Simulation summary

[DFT-PBEsol] tetragonal Ga3NSb2 [I-4m2]: minimum optical phonon frequency ω_min at the Γ point (imaginary modes negative) = 38.56 1/cm